Formula & experiment & Theory & Valence-band offset (film minus the substrate) [eV] & Conduction-band offset (film minus the substrate) [eV] \\
\hline
rhombohedral LaAlO₃(112̄0) deposited on cubic SrTiO₃(110), lattice match 2 & the interface of SrTiO3 with LaAlO3: valence band offset 0.35 eV (SrTiO3's edge is the higher, LaAlO3 film grown by molecular beam epitaxy on SrTiO3, core-level photoemission) & r2SCAN+rVV10 with HSE06 band edges & -0.140 & 1.77 \\
tetragonal SrS₂(112) deposited on SiO₂(100) [P4₁2₁2] & - & r2SCAN+rVV10 with HSE06 band edges & 4.75 & -0.435 \\